When CrIn2YS6 [No. 146] is calculated with r2SCAN + SOC, the Cr orbital magnetic moment (spin quantization axis along [0.07 1 −0.01]) is -0.019 Bohr magnetons and the Cr orbital magnetic moment (spin quantization axis along [1 0.47 0.27]) is -0.019 Bohr magnetons.
When CaFe2Al9 [P6/mmm] is calculated with r2SCAN + SOC, the Fe orbital magnetic moment (spin quantization axis along c) is 0.015 Bohr magnetons and the Fe orbital magnetic moment (spin quantization axis along a) is 0.029 Bohr magnetons.
When ZnNiCo2C [No. 123] is calculated with r2SCAN + SOC, the Co orbital magnetic moment (spin quantization axis along c) is 0.050 Bohr magnetons.
We ran r2SCAN + SOC on C14 V2Zr and found that its Zr orbital magnetic moment (spin quantization axis along c) is 0.003 Bohr magnetons and its Zr orbital magnetic moment (spin quantization axis along a) is 0.002 Bohr magnetons.
When HfCrCuS4 [No. 10] is calculated with r2SCAN + SOC, the orbital magnetic moment of chromium with spins along the b axis is -0.018 Bohr magnetons and the Cr orbital magnetic moment (spin quantization axis along [0.63 0 1]) is -0.017 Bohr magnetons.
When Co2Pt [I41/amd] is calculated with r2SCAN + SOC, the Pt orbital magnetic moment (spin quantization axis along c) is 0.076 Bohr magnetons and the Pt orbital magnetic moment (spin quantization axis along a) is 0.085 Bohr magnetons.
When PtCoTi2 [No. 10] is calculated with r2SCAN + SOC, the Co orbital magnetic moment (spin quantization axis along [1 0 −0.06]) is 0.045 Bohr magnetons, the Pt orbital magnetic moment (spin quantization axis along [1 0 −0.06]) is -0.001 Bohr magnetons, the Co orbital magnetic moment (spin quantization axis along [0.45 0 1]) is 0.044 Bohr magnetons and the Pt orbital magnetic moment (spin quantization axis along [0.45 0 1]) is 0.006 Bohr magnetons.
When VMgSi2O6 [No. 15] is calculated with r2SCAN + SOC, the V orbital magnetic moment (spin quantization axis along [1 0 0.63]) is -0.025 Bohr magnetons.
We ran r2SCAN + SOC on IrCoMnTa [No. 47] and found that its Ta orbital magnetic moment (spin quantization axis along c) is 0.052 Bohr magnetons, its Mn orbital magnetic moment (spin quantization axis along c) is 0.048 Bohr magnetons, its Ir orbital magnetic moment (spin quantization axis along c) is 0.030 Bohr magnetons, its Ta orbital magnetic moment (spin quantization axis along a) is 0.007 Bohr magnetons and its Mn orbital magnetic moment (spin quantization axis along a) is 0.037 Bohr magnetons.
When YMn3B4O12 [No. 146] is calculated with r2SCAN + SOC, the Mn orbital magnetic moment (spin quantization axis along c) is -0.011 Bohr magnetons and the Mn orbital magnetic moment (spin quantization axis along a) is -0.010 Bohr magnetons.
When Zr4FeAl [P4/mcc] is calculated with r2SCAN + SOC, the Zr orbital magnetic moment (spin quantization axis along c) is -0.011 Bohr magnetons, the Fe orbital magnetic moment (spin quantization axis along c) is 0.037 Bohr magnetons and the Zr orbital magnetic moment (spin quantization axis along a) is -0.011 Bohr magnetons.
When SnCo2La2 [No. 15] is calculated with r2SCAN + SOC, the La orbital magnetic moment (spin quantization axis along [1 0 0.59]) is -0.009 Bohr magnetons and the Co orbital magnetic moment (spin quantization axis along [1 0 0.59]) is 0.098 Bohr magnetons.
When MnSn2S4 [Imma] is calculated with r2SCAN + SOC, the Mn orbital magnetic moment (spin quantization axis along c) is 0.005 Bohr magnetons and the orbital magnetic moment of manganese with spins along the b axis is 0.006 Bohr magnetons.
When Pt3Co3Ti2 [No. 47] is calculated with r2SCAN + SOC, the orbital magnetic moment of titanium with spins along the b axis is -0.016 Bohr magnetons.
We ran r2SCAN + SOC on CrSiSe2F [P4/mmm] and found that its Cr orbital magnetic moment (spin quantization axis along a) is -0.017 Bohr magnetons.
When Co6La12Si [No. 204] is calculated with r2SCAN + SOC, the orbital magnetic moment of lanthanum with spins along the b axis is -0.005 Bohr magnetons.
We ran r2SCAN + SOC on Al2Ir2NiCrZr2 [No. 115] and found that its Zr orbital magnetic moment (spin quantization axis along c) is -0.012 Bohr magnetons, its Cr orbital magnetic moment (spin quantization axis along c) is 0.026 Bohr magnetons, its Ni orbital magnetic moment (spin quantization axis along c) is 0.040 Bohr magnetons, its Zr orbital magnetic moment (spin quantization axis along a) is -0.018 Bohr magnetons and its Cr orbital magnetic moment (spin quantization axis along a) is 0.006 Bohr magnetons.
When Ga3Co [No. 63] is calculated with r2SCAN + SOC, the Co orbital magnetic moment (spin quantization axis along a) is 0.019 Bohr magnetons.
When V2Pt [Fmmm] is calculated with r2SCAN + SOC, the orbital magnetic moment of vanadium with spins along the b axis is 0.003 Bohr magnetons and the V orbital magnetic moment (spin quantization axis along c) is -0.017 Bohr magnetons.
We ran r2SCAN + SOC on AgPd14Rh [No. 38] and found that its orbital magnetic moment of rhodium with spins along the b axis is 0.120 Bohr magnetons and its Rh orbital magnetic moment (spin quantization axis along c) is 0.139 Bohr magnetons.
We ran r2SCAN + SOC on Ir4NiMn3 [No. 47] and found that its orbital magnetic moment of nickel with spins along the b axis is 0.002 Bohr magnetons and its Ni orbital magnetic moment (spin quantization axis along c) is -0.004 Bohr magnetons.
When Ti2HfTe4 [No. 12] is calculated with r2SCAN + SOC, the Hf orbital magnetic moment (spin quantization axis along [−0.09 0 1]) is -0.024 Bohr magnetons, the Ti orbital magnetic moment (spin quantization axis along [−0.09 0 1]) is -0.010 Bohr magnetons and the orbital magnetic moment of hafnium with spins along the b axis is -0.028 Bohr magnetons.
When TiVPd [P4/nmm] is calculated with r2SCAN + SOC, the orbital moment μL of V with magnetisation parallel to [1 −1 0] is -0.011 Bohr magnetons.
We ran r2SCAN + SOC on Pt2Co [No. 139] and found that its Co orbital magnetic moment (spin quantization axis along [−0.09 0 1]) is 0.082 Bohr magnetons, its Pt orbital magnetic moment (spin quantization axis along [−0.09 0 1]) is 0.068 Bohr magnetons, its orbital moment μL of Co with magnetisation parallel to [1 0 0] is 0.029 Bohr magnetons and its orbital moment μL of Pt with magnetisation parallel to [1 0 0] is 0.069 Bohr magnetons.
We ran r2SCAN + SOC on Co3Hf2Sc2 [No. 166] and found that its Sc orbital magnetic moment (spin quantization axis along c) is -0.013 Bohr magnetons, its Hf orbital magnetic moment (spin quantization axis along c) is -0.001 Bohr magnetons and its Sc orbital magnetic moment (spin quantization axis along a) is -0.007 Bohr magnetons.
When Co3Zr2 [No. 64] is calculated with r2SCAN + SOC, the orbital magnetic moment of zirconium with spins along the b axis is -0.010 Bohr magnetons.
When Zn2CoCr [No. 99] is calculated with r2SCAN + SOC, the Cr orbital magnetic moment (spin quantization axis along c) is -0.008 Bohr magnetons and the orbital moment μL of Cr with magnetisation parallel to [1 −1 0] is -0.010 Bohr magnetons.
We ran r2SCAN + SOC on Ir2Ni8Ge [No. 12] and found that its Ir orbital magnetic moment (spin quantization axis along [0.72 0 1]) is 0.063 Bohr magnetons and its Ir orbital magnetic moment (spin quantization axis along [−0.18 0 1]) is 0.087 Bohr magnetons.
When V4CrFe [P4/mmm] is calculated with r2SCAN + SOC, the Fe orbital magnetic moment (spin quantization axis along c) is 0.033 Bohr magnetons and the Fe orbital magnetic moment (spin quantization axis along a) is 0.033 Bohr magnetons.
We ran r2SCAN + SOC on CoFe3Ta2 [No. 194] and found that its Ta orbital magnetic moment (spin quantization axis along c) is 0.007 Bohr magnetons.
We ran r2SCAN + SOC on Al3FeSc2 [No. 194] and found that its orbital moment μL of Fe with magnetisation parallel to [120] is 0.058 Bohr magnetons and its Fe orbital magnetic moment (spin quantization axis along a) is 0.058 Bohr magnetons.
When AlCrRh2 [No. 123] is calculated with r2SCAN + SOC, the Cr orbital magnetic moment (spin quantization axis along c) is 0.007 Bohr magnetons and the Cr orbital magnetic moment (spin quantization axis along a) is 0.005 Bohr magnetons.